DFT results

| compound | case | functional | remark | result |
|---|---|---|---|---|
| Ru(0001) surface with a full monolayer of hydrogen adsorbed at fcc sites | reaction Hf(MeCp)2Me(OMe) → C14H19HfO* + H* (by C-H scission; Hf(MeCp)2Me(OMe) = methoxo(methyl)bis(methylcyclopentadienyl)hafnium), 1.01 nm² supercell | r²SCAN+rVV10 | not checked against measurements | reaction energy (from the separated reactants to the adsorbed products, with the surface annealed) 0.28 eV |
| SiOCH model surface of methylated a-SiO2 (2.8 Si-CH3/nm², 1.4 OH/nm²) | tricarbonyl(trimethylenemethane)ruthenium adsorbed on a full inhibitor layer of (3-aminopropyl)triethoxysilane (bound by APTES + H* → SiC7H18NO2* + C2H6O; 0.7 per nm²), 1.45 nm² supercell | rev-vdW-DF2//r²SCAN+rVV10 | not checked against measurements; one patch of a glass that a learned potential made; the slab may have a lower form | molecular adsorption energy (negative if bound) -0.60 eV |